Computed values

reaction Rh(C2H4)2(acac)* → Rh(CH3C(O)CHC(CH2)O)(C2H4)2* + H* on Rh(111) precovered with 11.4 Al per nm², 1.57 nm² cell, acac: acetylacetonate
functional: RPBE//rev-vdW-DF2
remark: the surface itself rearranges; it may split as it lands; the layer has a lower arrangement that the search missed; the barrier may be far too high, as the path may not begin at the reactant's lowest pose; the search may have missed a lower arrangement of the layer
Ea from the adsorbed reactant: 1.84 eV

reaction Ru(Me-amd)2(CO)2* → Ru(CH3NC(CH3)NCH2)(Me-amd)(CO)2* + H* on Ru(10-15) precovered with 11.8 H per nm², 1.69 nm² cell, Me-amd: N,N'-dimethylacetamidinate
functional: RPBE//rev-vdW-DF2
remark: an adsorbed state may be short-lived
Ea from the adsorbed reactant: 0.96 eV